Computed values

Task: estimate the PBE result for the (11-20) ordered In₀.₅Al₀.₅N surface (space group No. 156) (t_film = 6.6 Å) (remark: doubtful: it includes the strain energy of another functional's geometry).
Answer: surface energy 1.42 J m-2

Q: What does PBEsol give for neutral Pᵢ in NiSi₃P₄ (space group No. 121) (32-atom supercell, elemental reference states)?
A: The formation energy is 2.50 eV.

Task: estimate the r2SCAN result for the (11-20) GaAlNP surface (space group No. 160) (t_film = 3.5 Å).
Answer: calculated minimum vertical band gap 1.100 eV

Task: estimate the PBEsol result for Ge substituting for N (next to 2 Si) in Hf3Si3N8 (space group R3) (1 in 16) (remark: doubtful: it includes the strain energy of another functional's geometry).
Answer: ΔE_sub 4.80 eV

Q: What does PBEsol give for S substituting for N (next to 1 Al and 5 Sc) in Sc3AlN4 (space group Cmmm) (1 in 16)?
A: The ΔE_sub is 1.74 eV.

Q: What does PBE give for SnGe5 (space group P3m1)?
A: The density of states N(E) averaged over approximately EF ± 0.4 eV is 0.085 states/eV per atom.

Q: What does r2SCAN give for the (001) TiAu₂ surface (space group No. 139) (t_film = 8.5 Å) (remark: doubtful)?
A: The work function is 5.12 eV.

Task: estimate the rVV10 result for As substituting for S (site 4 of 4) in Sn2S2SeTe (space group P1) (1 in 8).
Answer: ΔE_sub 0.95 eV

Q: What does PBEsol give for a sheet of Sn2GeSe6?
A: The ionisation energy is 5.78 eV.

Q: What does PBEsol give for CdZnO2 (space group P3m1)?
A: The unit-cell parameter a is 3.369 angstrom, the lattice parameter c is 5.615 angstrom, the density is 6.311 g/cm³, the average nearest-neighbor distance is 2.012 angstrom and the min. internuclear distance is 1.935 angstrom.

Q: What does LDA give for a two-dimensional crystal of CuAl₂S₄ (space group No. 160) (layer count 1)?
A: The density of states N(E) averaged over approximately EF ± 0.2 eV is 0.359 states/eV per atom.

Q: What does PBE give for the (001) surface of Hf3Zr2 (space group C2/m) (21.7 Å film)?
A: The density of states N(E) averaged over approximately EF ± 0.2 eV is 1.167 states/eV per atom.